Task: estimate the MS0 result for Cs2ThAu2Te4 [#12].
Answer: calculated electronic band gap 1.02 eV